DFT results

monoclinic ordered AlSi0.25Ge0.75P (Cm) (-1% isotropic strain within the (001) plane) was studied in DFT (PBEsol), where its E(ε) − E(0) equals 2.305 meV per atom and its average of the two in-plane principal stresses (tension taken as positive) equals -1.770 GPa.
Within DFT (PBEsol), cubic Ta3Pd (Pm-3n) is found to have an electrical resistivity at 300 K of 114 μΩ·cm.
Pd2AgGa (P4/mmm) was studied in DFT (r2SCAN), where its DOS near EF (about ±0.2 eV) equals 0.283 states/eV per atom, its average vF equals 8.916 10⁵ m/s, its free-carrier plasma energy averaged over all directions equals 6.762 eV, its in-plane Drude plasma frequency equals 6.218 eV, its ωp ∥ c equals 7.736 eV and its orientation-averaged ρλ product equals 11.18 10⁻¹⁶ Ω m².
cubic Cr4PtGaS8 (F-43m) was studied in DFT (PBEsol), where its volume per atom equals 17 Å3/atom.
triclinic ordered MgSn0.75Ge0.25As2 (P1) was studied in DFT (PBEsol), where its volume per atom equals 27 Å3/atom.
Within DFT-LDA, trigonal HfZrTiS6 (P3m1) (remark: doubtful: the gap is so narrow that the bands may be inverted) is found to have a mh* (harmonic average over directions) of 0.748 m_e.
orthorhombic La2Ni2Sn (Immm) (with the lattice vectors of La2Pd2Sn) was studied in HISS+SOC, where its calculated bandgap energy equals 0.0 eV.
CsKRb2Li4Te4 (I4mm) (+1.5% biaxial strain in the (001) plane, other dimensions held) was studied in DFT (r2SCAN), where its calculated direct band gap equals 2.828 eV.
Within hybrid DFT (HSE06), KAlSe2 (I4/mcm) is found to have a calculated direct band gap of 4.048 eV.
PtRhAl2 (I-4m2) was studied in DFT-LDA (remark: doubtful: it includes the strain energy of another functional's geometry), where its heat of formation equals -0.9 eV/atom.
tetragonal Sc3RuAg2 (P4/mmm) was studied in PET-OMat-S (machine-learned potential), where its incompressibility equals 92 GPa.
Within SevenNet-0 (machine-learned potential), trigonal CaLaNi2As2 (P-3m1) is found to have an isotropic shear modulus μ (Hill approximation) of 25.32 GPa, an isotropic Young's modulus in the Voigt–Reuss–Hill (VRH) scheme of 68.36 GPa, a second-order elastic constant C11 of 134.5 GPa, a second-order elastic constant C12 of 88.85 GPa, a second-order elastic constant C13 of 47.08 GPa and a second-order elastic constant C33 of 87.11 GPa.
cubic Cr8N (Fm-3m) was studied in DFT (PBEsol) (remark: without LO-TO splitting), where its top zone-centre optical mode equals 694 1/cm.
YIn2ScO6 (P1) was studied in HSE06+BSE, where its BSE refractive index at 589 nm equals 2.134.
Within DFT (PBEsol), tetragonal ordered BaGe0.5Si0.5N2 (I-4) is found to have an incompressibility of 125 GPa.
Within PET-OMat-S (machine-learned potential), MoPt3 (Pm-3m) is found to have a volume per atom of 16 Å3/atom.
rhombohedral Al5N2As3 (R3m) was studied in PET-MAD-S 1.6 (machine-learned potential) (remark: without LO-TO splitting), where its top zone-centre optical mode equals 719 1/cm.
Within r²SCAN+D3(BJ)-ATM, rhombohedral CsB2NbO6 (R-3m) (remark: doubtful) is found to have a mh* (harmonic average over directions) of 1.879 m_e.
Within DFT (r2SCAN), KAgGa2S4 (I-42m) is found to have a lowest zone-centre optic mode frequency (negative when imaginary) of 39.27 1/cm, a ⟨ε∞⟩ of 5.127 and a long-wavelength refractive index n∞ averaged over polarisation directions of 2.264.
Within MACE-MPA-0 (machine-learned potential), tetragonal ordered Mg0.625Cd0.125Zn0.25O (P4/mmm) is found to have a second-order elastic constant C44 of 89.47 GPa, a Poisson's ratio (Voigt–Reuss–Hill average) of 0.272, a speed of sound (longitudinal, polycrystalline) of 7.170 km/s, a S-wave velocity of the polycrystalline material of 4.013 km/s and a Debye temperature from elastic constants of 608.3 K.
Within hybrid DFT (HSE06), WMo3 (Immm) is found to have a volume per atom of 16 Å3/atom.
Within MACE-MPA-0 (machine-learned potential), Y3Ir2Zn (P4/mmm) (remark: doubtful: the cell is unstable against strain in DFT) is found to have a second-order elastic constant C44 of 46.26 GPa, a Poisson's ratio (Voigt–Reuss–Hill average) of 0.331, a speed of sound (longitudinal, polycrystalline) of 4.046 km/s, a S-wave velocity of the polycrystalline material of 2.032 km/s and a Debye temperature from elastic constants of 245.8 K.
rhombohedral ordered Rb2S0.5Se0.5 (R-3m) was studied in r²SCAN+rVV10, where its Debye temperature from elastic constants equals 145.1 K.
BaScSb (P4/nmm) was studied in vdW-DF3-opt1, where its calculated bandgap energy equals 0.0 eV.